Computed values

trigonal W$_{2}$AsTe$_{4}$ (P-3m1) by r²SCAN+rVV10 -> formation energy -0.07 eV/atom
CaInSe2 (Fd-3m) by r²SCAN+rVV10 -> formation energy -1.30 eV/atom
AlSe (R3m) by r²SCAN+rVV10 -> formation energy -0.82 eV/atom
HgGa2Te4 (P212121) by r²SCAN+rVV10 -> formation energy -0.33 eV/atom
tetragonal ordered In$_{0.5}$Ga$_{0.5}$ (P4/mmm) by r²SCAN+rVV10 -> formation energy 0.10 eV/atom
Zr3Nb2WC6 (C2/m) by DFT (r2SCAN) -> formation energy -0.72 eV/atom
ScZr2 (Cmcm) by DFT (r2SCAN) -> formation energy 0.04 eV/atom
cubic Mg$_{3}$BeTe$_{4}$ (P-43m) by r²SCAN+rVV10 -> formation energy -0.85 eV/atom
monoclinic CuAu$_{2}$O$_{4}$ (P2$_{1}$/c) by r²SCAN+U -> formation energy -0.41 eV/atom
rhombohedral Cs$_{8}$In$_{27}$Sb$_{19}$ (R3) by r²SCAN+rVV10 -> formation energy -0.36 eV/atom
orthorhombic Cu$_{3}$Ga$_{2}$VO$_{6}$ (Cmcm) by r²SCAN+U -> formation energy -1.67 eV/atom
Hf3B2C2 (R-3m) by DFT (r2SCAN) -> formation energy -1.04 eV/atom
cubic TlBi (Pm-3m) by DFT (r2SCAN) -> formation energy 0.12 eV/atom
cubic ScHf$_{3}$N$_{4}$ (Pm-3m) by DFT (r2SCAN) -> formation energy -2.01 eV/atom
tetragonal Ti$_{3}$N$_{3}$F (P4/mmm) by DFT (r2SCAN) -> formation energy -2.21 eV/atom
monoclinic Cs$_{2}$WO$_{4}$ (C2/m) by DFT (r2SCAN) -> formation energy -2.38 eV/atom